Calculated properties

With PBEsol ΔSCF on r2SCAN+rVV10 geometries, we obtain for an O atom (bonded to C; accepting an H bond from O) of intact adsorbed CO2 on amorphous InGaZnO4 with 6.9 OH per nm² (coverage 0.86 per nm²) (remark: not checked against measurements; one small patch, and a learned potential made the glass; the surface is metastable, as it has a lower form; at best metastable, as a reacted form is lower; a bond of the surface opens) an O 1s binding energy shift relative to O bonded to C in gas-phase CO2 of -5.24 eV. With HSE06 ΔSCF on r2SCAN geometries, we obtain for the B–Ge complex (B_Si–Ge_Si) in alpha-quartz SiO2 (charge -1, atom: O with 1 B at 1.49 Å and 1 Ge at 1.71 Å, 1.5 Å from the defect) (remark: such values missed their lab check) an O 1s BE shift vs. pristine crystal of -2.15 eV. With LAK ΔSCF on r2SCAN geometries, we obtain for a hydroxyl's O at interstitial H (charge +1) in a-GaZnO (Ga:Zn = 1:1) (remark: a learned potential made the glass; without the cell's charged background, about 0.2 eV higher per unit of positive charge; some sites include a lasting rearrangement of the glass) an avg. ΔBE(O 1s) (7 sites, vs. mean O BE of the defect-free film) of 1.63 eV, a ΔBE(O 1s) relative to the O mean in the defect-free film (min of 7 sites) of 1.15 eV and a shift in O 1s core-electron binding energy (ΔCEBE) from the O average of the film without defects, maximum of 7 sites of 2.11 eV. Calculations on an O atom (neighbours Ga at 1.83 Å (which has 4 O), In at 2.12 Å (5 O), In at 2.14 Å (6 O); 3.62 Å from the defect) at an O vacancy (charge 0; the missing O was bonded to 2 In and 1 Ga; nearest metals Ga at 1.6 Å, In at 2.0 Å, In at 2.6 Å, In at 2.9 Å and In at 3.7 Å) in a-InGaO (In:Ga = 3:1) with r2SCAN ΔSCF (remark: not checked against measurements; a learned potential made the glass) yield an O 1s core-level binding energy shift relative to the O average in the defect-free film of -0.04 eV.